1. monoclinic Zr<sub>2</sub>SnSSe<sub>5</sub> [Cm, no. 8], (001) plane strained biaxially by -0.8%: r2SCAN+D3(BJ) longest distance from S to its first shell of neighbours 2.650 Å, strain normal to the (001) plane 0.467 %
2. monoclinic V<sub>5</sub>Se<sub>2</sub>S<sub>2</sub> [C2/m, no. 12], (001) plane strained biaxially by +3.6%: r²SCAN longest distance from S to its first shell of neighbours 2.528 Å, strain normal to the (001) plane -2.217 %
3. Cu4In2Al2S6TeSe [P1]: HSE06 longest distance from S to its first shell of neighbours 2.502 Å
4. monoclinic C<sub>6</sub>Cl<sub>2</sub>N<sub>4</sub>S<sub>2</sub> [P2<sub>1</sub>/c, no. 14], under an applied pressure of 6 GPa: HSE06+D3 longest distance from S to its first shell of neighbours 1.580 Å, change in volume -21.91 %
5. monoclinic Sn<sub>4</sub>Zn<sub>2</sub>S<sub>3</sub>Se<sub>3</sub> [C2/m, no. 12], under an applied pressure of 3 GPa: r²SCAN longest distance from S to its first shell of neighbours 2.895 Å, change in volume -6.210 %
6. triclinic Cu<sub>2</sub>C<sub>3</sub>S<sub>3</sub> [P-1, no. 2], under an applied pressure of 3 GPa: r²SCAN longest distance from S to its first shell of neighbours 1.747 Å, change in volume -5.496 %
7. monoclinic Sr<sub>6</sub>TeS<sub>4</sub>Se [C2/m, no. 12], under an applied pressure of 1 GPa: HSE06 longest distance from S to its first shell of neighbours 3.111 Å, change in volume -2.054 %
8. monoclinic CH<sub>4</sub>N<sub>2</sub>S [P2<sub>1</sub>/c, no. 14], under an applied pressure of 4 GPa: HSE06+D3 longest distance from S to its first shell of neighbours 1.613 Å, change in volume -17.34 %
9. monoclinic C<sub>20</sub>H<sub>8</sub>N<sub>2</sub>S<sub>4</sub> [P2<sub>1</sub>, no. 4], under an applied pressure of 6 GPa: rVV10 longest distance from S to its first shell of neighbours 1.743 Å, change in volume -17.94 %
10. monoclinic Cu<sub>2</sub>B<sub>2</sub>S<sub>3</sub>Se [Pc, no. 7], uniaxial strain ε = -3% along [100]: r²SCAN longest distance from S to its first shell of neighbours 1.981 Å, mean transverse strain 0.827 %
11. monoclinic Cu<sub>2</sub>SiS<sub>3</sub>, under an applied pressure of 5 GPa: HSE06 longest distance from S to its first shell of neighbours 2.308 Å, change in volume -5.408 %
12. monoclinic Ta<sub>5</sub>S<sub>8</sub> [C2/m, no. 12], under an applied pressure of 3 GPa: r2SCAN+D3(BJ) longest distance from S to its first shell of neighbours 2.521 Å, change in volume -3.440 %